r2SCAN run on scandium(III) telluride [P-31c] finished: net magnetic moment = 0.00 μB per atom
r2SCAN run on MgZnO2 [P3m1] finished: density = 4.28 g/cm³, cohesive energy = 4.47 eV/atom
HSE06 run on niobium(V) oxide [P4/n] finished: theoretical least direct gap = 3.97 eV [measured: Nb2O5 (orthorhombic, Pbam): band gap = 3.5 eV]
PBEsol run on ZrGaAl2 [P4/mmm], (112) surface finished: surface energy = 1.32 J/m²
r2SCAN run on ScCuSb [P-6m2] finished: net magnetic moment = 0.00 μB per atom
r2SCAN run on double perovskite La2MgZrO6 finished: net magnetic moment = 0.00 μB per atom
HSE06 run on BaZn2Sb2 [Pnma] finished: theoretical least direct gap = 0.22 eV, theoretical band gap with spin-orbit coupling = 0.00 eV
r2SCAN+rVV10 run on K3SbO3 [P2_13] finished: hole self-trapping energy = 0.68 eV, depth of the self-trapped hole's level = 1.51 eV
HSE06 run on La4O4(O2)3 [C2/m] finished: theoretical band gap = 2.15 eV
r2SCAN+rVV10 run on K28H26O [Cm] finished: net magnetic moment = 0.00 μB per atom
r2SCAN+U run on CuFe2Mo3O12 [P-1] finished: theoretical band gap = 0.75 eV
r2SCAN+rVV10 run on GaAl5Se6 [C2/m] finished: density = 3.76 g/cm³, energy above competing phases = 30 meV/atom, cohesive energy = 3.96 eV/atom
PBEsol run on Pd3BeAl2 [Cmmm] finished: formation energy = -0.78 eV per atom
r2SCAN+rVV10 run on Al2Ge2TeO10 [P42/mnm] finished: theoretical least direct gap = 2.55 eV
the study of a defect (r2SCAN+rVV10, against HSE06's band edges) run on SrAg2SiSe4 [I222], H interstitial finished: defect's formation energy in mid-gap, under the growth that favours it = 1.40 eV
HSE06 run on orthorhombic Pr2SiO4Te (remark: 4f levels left out) finished: theoretical least direct gap = 2.88 eV, theoretical band gap with spin-orbit coupling = 2.80 eV
r2SCAN run on Fe5B2As [I4/mcm] finished: volume = 10.3 Å³ per atom
r2SCAN run on Hf2GeSi3 [C2] finished: volume = 16.4 Å³ per atom
r2SCAN+rVV10 run on Rb2Na2Bi2Si2O7(CO3)2 [C2] finished: theoretical band gap = 3.76 eV
r2SCAN run on Cs4Zn3F10 [Cmce] finished: net magnetic moment = 0.00 μB per atom
r2SCAN run on ZnTi4N3 [P6_3/mmc] finished: density = 5.53 g/cm³, energy above competing phases = 26 meV/atom, cohesive energy = 5.87 eV/atom, states at Fermi level = 0.53 per eV per atom
HSE06 run on GdGe39AsSe32S7 [P1] finished: theoretical band gap = 1.50 eV
r2SCAN run on Y3Cu2Al9 [Immm], (112) surface finished: surface energy = 1.42 J/m²
PBEsol run on cubic Laves phase yttrium dialuminide finished: volume = 19.8 Å³ per atom